First-principles data

Formula & Space group & System & Theory & Remark & Result \\
\hline
H-covered Ge(001)-2×1, with its top layer of Si & - & band of the Si-H stretch of SiH bonded to two Ge (one mode per cell) at the reacting site after the step H* + H* → H2(g) (with both atoms from the first of two neighbouring top atoms that aren't dimerised (SiH-H and SiH-H); each site atom also has an outer H), 2.6 nm² supercell & DFT (PBEsol) & not checked against measurements; the product may have lower forms & infrared intensity I_⊥ (per cell, field perpendicular to the surface plane) 14 km/mol \\
cassiterite (tin dioxide) & - & vacant Sn site neighboring a substitutional Sb impurity at the Sn site (VSn–SbSn), charge -3, atom: O with 2 Sn at 1.92 to 1.95 Å, 2.2 Å from the defect & PBEsol ΔSCF on r2SCAN geometries & such values missed their lab check & ΔE_B(O 1s) relative to the perfect crystal -2.46 eV \\
amorphous In-Ga-Zn oxide (In:Ga:Zn = 1:3:6) & - & O atom (neighbours Ga at 1.84 Å (which has 4 O), Ga at 1.87 Å (4 O), In at 2.09 Å (5 O)), defect-free, quenched sample 2 & r2SCAN meta-GGA & not checked against measurements; a learned potential made the glass & O 1s XPS binding energy shift (initial-state approximation) referenced to the mean of all O sites in the defect-free film 0.55 eV \\
O-vacancy defect near the interface of an amorphous HfO2 film on amorphous InGaZn4O7 & - & 0.1 Å into the amorphous InGaZn4O7 from interface 2, total charge +1, reaction: H in the O vacancy → the vacancy + H on a nearby anion & r2SCAN + transition-state theory with a kT/h prefactor & one path at one site in one model; not checked against measurements & decadic logarithm of the forward rate constant in 1/s, corrected for zero-point energy, at 125 °C -11.7; decadic logarithm of the forward rate constant in 1/s, corrected for zero-point energy, at 400 °C -1.4 \\
zinc blende ZnO doped with 25% Cd on the cation sites & - & cell and ions relaxed to zero stress, single Zn36Cd12O48 SQS cell & DFT (PBEsol) & not checked against measurements & energy relative to the wurtzite phase 18.1 meV per formula unit \\
CH3F adsorbed on Mo(321) & - & - & rev-vdW-DF2 & - & shortest interfacial F–Mo bond, adsorbate F to surface Mo 2.36 Å; d_max(C-H) within the adsorbate 1.10 Å; C-F bond length of the adsorbed species 1.44 Å \\
the reaction PO* → O* + P* on Al/Ir-terminated IrAl(110) & - & - & optB88-vdW//rev-vdW-DF2 & the same calculation in rev-vdW-DF2 missed its lab check & energy barrier for the surface reaction from the adsorbed initial state 0.60 eV \\
bare Cu(111) & - & I atom (bonded to 3 Cu of the surface; one of 2 alike) of reacted I2 (split into 2 × I (on Cu)), coverage 1.14 per nm² & r2SCAN ΔSCF on r2SCAN+rVV10 geometries & its lab check passed, but had no case like this; other products may be lower & I 3d5/2 binding energy (referenced to the Fermi level, calibrated to one measured line) 619.39 eV \\
the reaction Ir(acac)3* → Ir(CH3C(O)CC(CH3)O)(acac)2* + H* on Ir(111) precovered with 15.5 Si per nm² & - & 1.61 nm² cell, acac: acetylacetonate & r2SCAN+rVV10//rev-vdW-DF2 & this method puts whole depositions too far uphill; an adsorbed state may be short-lived & ΔE_rxn (species adsorbed separately) -3.04 eV \\
amorphous phase of In-Ga-Zn-O with 2:2:1 cation stoichiometry & - & Ga atom (neighbours O at 1.86, 1.87 and 1.88 Å; H at 1.57 Å; nearest metal Zn at 3.14 Å; 1.57 Å from the defect) at interstitial H (charge -1; as H on metal; nearest metals Ga at 1.6 Å, Ga at 2.4 Å, Zn at 2.5 Å, Zn at 3.0 Å and In at 3.5 Å) & r2SCAN ΔSCF & not checked against measurements; a learned potential made the glass; usually not the lowest form at this charge; includes a lasting rearrangement of the glass; without the cell's charged background, about 0.2 eV higher per unit of positive charge & ΔE_B(Ga 2p) with respect to the pristine-film Ga average 0.32 eV \\
wurtzite Al0.75Sc0.25N doped with 8.33% Ga on the cation sites & - & (0001) film, ε_xx = ε_yy = 0%, single SQS cell (Al32Sc12Ga4N48) & r2SCAN+rVV10 & not checked against measurements & open-circuit LA velocity along c, v_L^D 9.09 km/s \\
CaAuBi & #216 & - & RPBE + Boltzmann transport with electron-phonon scattering & the same calculation in r2SCAN missed its lab check on Hall coefficients for a constant mean free path; without dispersion, so weakly bound layers or chains may lie too far apart & 295 K ordinary Hall coeff. (low field, − for electrons, + for holes) -37.2 ×10⁻¹⁰ m³/C; Hall mobility limited by electron-phonon scattering at T = 295 K 130 cm² V⁻¹ s⁻¹ \\
solid C6H18SSi2 (SMILES C[Si](C)(C)S[Si](C)(C)C) & - & molecular crystal, space group C2/c, Z = 2 in the primitive cell & rev-vdW-DF2 & this method missed its lab check on differences between like compounds & change in zero-point vibrational energy (ZPVE) upon sublimation -2.9 kJ/mol \\
lone hydrogen adatom on monolayer WSe2 & - & - & rev-vdW-DF2 & the same calculation in r2SCAN+rVV10 missed its lab check on barriers & lowest hopping diffusion barrier 1.301 eV \\
Re-for-Pt substitution in a freestanding 1T-phase PtSe2 monolayer & - & - & rev-vdW-DF2 & a lower bound, as the guest's own compounds aren't counted; not checked against measurements & defect formation energy in the neutral charge state, Pt-rich limit, hcp Re reference 1.74 eV; defect formation energy in the neutral charge state, Se-rich limit, hcp Re reference 0.86 eV \\
amorphous ternary oxide containing indium and gallium in a mole ratio of 1 to 1 & - & O atom (bonded to 1 In and 2 Ga; 2.91 Å from the defect) at an O vacancy holding two H (charge 0; as two H on metals; the missing O was bonded to 2 In and 1 Ga; nearest metals Ga at 1.9 Å, In at 2.1 Å, In at 2.2 Å, Ga at 3.6 Å and In at 3.7 Å) & r2SCAN meta-GGA & such values missed their lab check; a learned potential made the glass & ¹⁷O C_Q 2.82 MHz; η (EFG) 0.10 \\